MgCd₅S₂Se₄ (#156) by DFT-PBEsol -> effective mass of electrons 0.10 m_e